compound, system, theory, remark, result
water-induced Si–O bond scission in the SiGe-oxide model cluster Si(OH)3-OGe(OH)3 in aqueous media, "3 additional explicit water molecules, pure water, associative pathway, not the lowest one found", PBE0-D3(BJ)/SMD//B3LYP-D4, this method missed its lab check, ΔG‡ at 25 °C (maximum rise in G from the reactants or any prior minimum) 77.0 kJ/mol
reaction of HCl with GaCl2(H2O)–AsH2 (model compound for GaAs) that cleaves the Ga–As linkage in aqueous solution, "explicit solvation by 3 extra waters, 1 molar etchant in preassociated form, bond from metal to entering group formed first", ωB97M-V/SMD//B3LYP-D4, "this method missed its lab check; the metal has fewer neighbors than in many solids, so may react far more easily than its film; the metal may hold too few waters; ωB97M-V's barriers on metals are below measured ones", ΔG‡ at 25 °C (maximum rise in G from the reactants or any prior minimum) 49.2 kJ/mol; per-bond log10 TST rate (rate in s⁻¹) for 1 M preassociated etchant at T = 25 °C 4.2